Simulation summary

SiTe2(0001)/AlF3(10-11)
functional: r2SCAN+rVV10
shortest distance across: 3.20 Å
interface dipole: -0.23 eV

Al0.5625Ga0.4375As0.625P0.0625Sb0.3125–Hg0.125Mg0.875S0.125Se0.875 heterointerface, (110) orientation, at the in-plane lattice constant of Hg0.4375Cd0.5625S
functional: HSE06 + SOC
remark: this method failed a lab check: barrier for electrons
electron barrier from the first layer into the second: -0.326 eV

MoSe2(0001)/BiNbO4(010)
functional: r2SCAN+rVV10
work of separation: 0.26 J/m²
shortest distance across: 3.44 Å
interface dipole: 0.02 eV

TiS2(0001)/MnPS3(001)
functional: r2SCAN+rVV10
work of separation: 0.32 J/m²
shortest distance across: 3.63 Å
interface dipole: 0.25 eV